crystal  case  method  new Si-Si bond length in the product [Å]  d(H-Si) of the new bond, product [Å]
clean Si(001)-2×1  reaction Si3H8(g) → SiH(SiH3)2* + H* (dissociative adsorption) at the two atoms of one dimer (bare Si and bare Si), 2.36 nm² cell  r2SCAN+rVV10  2.34  1.49